Calculated properties

Calculations on the (B<sub>Si</sub> + Ge<sub>Si</sub>) complex in diamond cubic elemental silicon (charge -1, C3v symmetry) with PBEsol at r²SCAN's lattice yield a mean B–Si distance over 3 neighbors of the defect B atom in a 64-site cell with one k-point of 2.072 Å.

Calculations on the (B<sub>C</sub> + Si<sub>C</sub>) complex in 4H-carborundum in P6<sub>3</sub>mc (4H polytype, charge +1, C1 symmetry) with PBEsol at r²SCAN's lattice yield an average B–Si bond length over 3 bonds to the defect B of 1.942 Å.